Computed values

r2SCAN gives Hf2NbC3 in P-3m1 (uniaxial [0001] strain of +1.6%) a cell length a of 3.230 angstrom, a lattice parameter c of 8.071 angstrom, a volumetric mass density of 11.07 g/cm^3, a mean NN distance of 2.290 angstrom, a minimum first-shell distance around Nb of 2.271 angstrom and a maximum first-shell Nb–neighbour separation r_max of 2.271 angstrom.

MACE-MPA-0 (machine-learned potential) predicts that Mg2V4CN in P-3m1 has a wavenumber of the lowest-lying optical phonon at the Brillouin zone centre (negative if imaginary) of 58.94 cm-1.

LDA predicts that Ti5Ir in Cmmm has a density of states within about 0.2 eV of the Fermi energy of 1.390 states/eV per atom.

N12 predicts that Sr2Rh in Fm-3m has an atomic volume of 32.2 Å3/atom.

r2SCAN gives CoIr3Ni in Cm an average distance between Ir and its 12 nearest neighbours of 2.638 angstrom and an average distance between Co and its 12 nearest neighbours of 2.631 angstrom.

LDA gives Al4As3Sb in R3m a direction-averaged hole mass mh (harmonic mean) of 0.258 mₑ, an arithmetic mean of the Voigt and Reuss shear moduli of 39.42 GPa, an E_Hill of 99.20 GPa, a C11 of 127.7 GPa and a C12 of 41.69 GPa.

MACE-MPA-0 (machine-learned potential) gives HfPd2O6 in P-31m (remark: without LO-TO splitting) a top zone-centre optical mode of 682 cm-1.

r2SCAN+SOC predicts that Ta5NbRu2 in I4/mmm has a formation energy from the elements of -0.31 eV/atom.